compound	symmetry	functional	result
BiO6SbSc	P-31c, trigonal	DFT-r2SCAN	compression modulus 148 GPa
Cr8MnSe16Zn3	R3m, rhombohedral	DFT-r2SCAN	V/N 21.1 Å³/atom
Al4Pd2Sc3	C2/m, monoclinic	DFT-r2SCAN	occupation n_3d per Sc atom 1.8; band center ε_3d − EF of occupied Sc states -1.90 eV; occupation n_4d per Pd atom 9.2; band center ε_4d − EF of occupied Pd states -3.77 eV; occupation n_3p per Al atom 2.4; band center ε_3p − EF of occupied Al states -2.68 eV
RbCuI2Br6	P-1	r2SCAN+rVV10	E above hull 78 meV atom⁻¹; cohesive energy Ec 2.18 eV/atom; theoretical density 4.24 g/cm3; E_form (SOC) -0.507 eV/atom